According to PBEsol, V2MoFe in Fm-3m has a lowest optical phonon frequency at Γ (imaginary shown as negative) of 228.8 1/cm.
At the PET-OMat-S (machine-learned potential) level, LaMn$_{2}$Ga$_{2}$ in I4/mmm (remark: not the ground state) shows a lowest optical phonon frequency at Γ (imaginary shown as negative) of 103.8 1/cm.
At the PBEsol level, Hf$_{6}$Nb$_{2}$VIn$_{3}$ in Cmmm shows a lowest optical phonon frequency at Γ (imaginary shown as negative) of 47.72 1/cm.
At the PET-OMAD-S (machine-learned potential) level, Ga4N3As in Pmm2 shows a lowest optical phonon frequency at Γ (imaginary shown as negative) of 96.15 1/cm.
At the r2SCAN level, La$_{2}$Rh$_{4}$NiPdB$_{2}$ in I4/mmm (+3% [001] uniaxial strain, lateral dimensions fixed) shows a lowest optical phonon frequency at Γ (imaginary shown as negative) of 40.53 1/cm.
According to HSE06, In4AlGaP2As4 in Cm (+1.5% biaxial strain in the (001) plane, other dimensions held) has a lowest optical phonon frequency at Γ (imaginary shown as negative) of 50.55 1/cm.
At the vdW-DF-cx level, Rb$_{2}$AuBr in Fm$\bar{3}$m (lattice fixed to that of Cs$_{2}$AuBr) shows a lowest optical phonon frequency at Γ (imaginary shown as negative) of 49.27 1/cm.
At the PET-MAD-S 1.6 (machine-learned potential) level, ordered In$_{0.5}$Ga$_{0.5}$Sb in P$\bar{4}$m2 (strained +5.4% in shear between [110] and [001]) shows a lowest optical phonon frequency at Γ (imaginary shown as negative) of 38.09 1/cm.